DFT results

crystal & space group & case & functional & remark & result \\
\hline
Co2NiSn3 & C2/m, monoclinic & on the lattice of Co2NiAl3 & DFT (PBEsol) & without LO-TO splitting & top zone-centre optical mode 368 cm-1 \\
TiNbCN & Pmm2 & - & r2SCAN meta-GGA & - & electron-phonon interaction constant lambda 1.066; average distance an electron travels between collisions at room temperature 1.756 nm \\
MoVZr2 & Fm-3m, cubic & - & HSE06 hybrid DFT & not the ground state; doubtful & atomic volume 19 A^3/atom \\
LiLuNiSn & F-43m & - & SevenNet-l3i5 (machine-learned potential) & without LO-TO splitting & top zone-centre optical mode 369 cm-1 \\